Computed values

Ca2Cu2BiAs (P-6m2) / HISS / mean atomic volume: 22.7 Å³/atom